Simulation summary

Mo3S2Se4 [P-3m1, trigonal] by vdW-DF2 → average volume per atom 22.6 Å³/atom
ordered Sr1.5Ca0.5Rh3Zn [R3m, rhombohedral] by DFT-r2SCAN → average volume per atom 18.7 Å³/atom
SnSiGe2 [P3m1] by DFT (LDA) → average volume per atom 23.8 Å³/atom
RuAg [P3m1] by DFT-r2SCAN → average volume per atom 15.4 Å³/atom
Ti2TaS5Se [P3m1] by HSE06+D3(BJ) → average volume per atom 18.2 Å³/atom
Ti4InAl [P-6m2] by SOGGA11 → average volume per atom 18.4 Å³/atom
TiPt6Pd [P4/mmm] by DFT (LDA) → average volume per atom 14.6 Å³/atom
Zr2Nb2Pd [I4/mmm, tetragonal] by DFT-PBEsol → average volume per atom 18.5 Å³/atom
SnGe4Si [Imm2] by rMS-RPBEl → average volume per atom 24.7 Å³/atom
Ca3Al [Pm-3m, cubic] by WC → average volume per atom 30.8 Å³/atom
ordered Ga0.5Al0.5BN2 [Pm, monoclinic] by PET-OMat-S (machine-learned potential) → average volume per atom 8.4 Å³/atom
Lu2S3 [R-3, rhombohedral] by r2SCAN+D3(BJ)-ATM+SOC → average volume per atom 24.1 Å³/atom